Compound	Case	Theory	Remark	CTL (0/-1) relative to the m-HfO<sub>2</sub> VBM [eV]
an O vacancy near the interface of monoclinic HfO2(001) on amorphous SiO2	0.5 Å into the monoclinic HfO2 from interface 2, at a site bonded to 2 Hf + 1 Si	DFT-r2SCAN	one site in one model; the same calculation in HSE06 missed its lab check	4.37